Computed values

When InSb-I (+1.6% biaxial strain in the (110) plane) is calculated with PBEsol, the strain energy is 3.661 meV atom⁻¹ and the average in-plane normal stress (+ tensile, − compressive) is 1.302 GPa.
We ran SevenNet-0 (machine-learned potential) on monoclinic Ta-Ti-Fe compound Ta<sub>4</sub>TiFe (C2/m) (remark: without LO-TO splitting) and found that its highest phonon wavenumber at q = 0 (without LO–TO splitting) is 213 cm⁻¹.
We ran vdW-DF2 on Cr2TaZrC4 (P2/m) (remark: not the ground state) and found that its magnetic moment per atom is 0.46 Bohr magnetons per atom.
We ran MGGAC on tetragonal Lu-Zr-Ag compound Lu<sub>4</sub>ZrAg<sub>5</sub> (P4/mmm) (+5.4% shear strain between [001] and [110]) and found that its DOS within ~0.2 eV of E<sub>F</sub> is 0.789 states/eV per atom.
When orthorhombic GaAlBP<sub>3</sub> (Imm2) is calculated with EV93, the conduction-band effective mass is 0.39 m₀.
When tetragonal Fe-Co-Rh compound Fe<sub>5</sub>CoRh<sub>2</sub> (I4/mmm) (-1.5% biaxial strain in the (001) plane) is calculated with PBEsol, the magnetic moment per atom is 2.21 Bohr magnetons per atom.
When monoclinic Au-In-Ga compound Au<sub>7</sub>In<sub>2</sub>Ga<sub>2</sub> (C2/m) is calculated with PET-OMAD-S (machine-learned potential) (remark: without LO-TO splitting), the highest phonon wavenumber at q = 0 (without LO–TO splitting) is 190 cm⁻¹.
When RuIn3 (P42/mnm) (+1% uniaxial strain along [100], other dimensions held) is calculated with HSE06, the mean nearest-neighbour distance is 2.673 Å, the minimum distance from In to its nearest neighbors is 2.655 Å and the largest In–ligand distance in the first coordination shell is 2.793 Å.
We ran SCAN on monoclinic Mg<sub>2</sub>Pb<sub>5</sub>S<sub>5</sub>Se<sub>2</sub> (Cm) and found that its conduction-band effective mass is 0.27 m₀.
When tetragonal Cr-Ni-Al compound CrNi<sub>6</sub>Al (P4/mmm) is calculated with MACE-MPA-0 (machine-learned potential), the C<sub>44</sub> is 129.2 GPa, the ν<sub>VRH</sub> is 0.273, the longitudinal wave velocity of the polycrystalline aggregate is 6.279 km s⁻¹, the v<sub>t</sub> (polycrystal) is 3.510 km s⁻¹ and the Debye temperature from elastic constants is 519.9 K.
We ran SevenNet-l3i5 (machine-learned potential) on monoclinic Ta-Cr-Mo compound TaCr<sub>2</sub>Mo<sub>8</sub> (C2/m) and found that its enthalpy of formation is -0.03 eV atom⁻¹.
We ran vdW-DF2 on tetragonal Cs<sub>3</sub>Ag<sub>2</sub>I (cesium silver iodide) (P4/mmm) (remark: without LO-TO splitting) and found that its highest phonon wavenumber at q = 0 (without LO–TO splitting) is 72 cm⁻¹.